We ran RPBE ΔSCF on r²SCAN+rVV10 geometries on a surface Ni atom (bonded to 6 Al and 4 Ni, and to C of the adsorbate; 0.1 Å below the adsorbate-free surface's top heavy atom; one of 2 alike) beside reacted GaMe3 (split into C2H6Ga (on Ni) and CH3 (on Al and Ni)) on clean (110) surface of NiAl (coverage 1.08 per nm²) (remark: its lab check passed, but had no case like this; other products may be lower) and found that its binding energy E$_b$ of the nickel 2p3/2 level with respect to the Fermi energy after calibration to one experimental line is 852.59 eV and its Ni 2p3/2 binding energy shift relative to the substrate peak is -0.28 eV.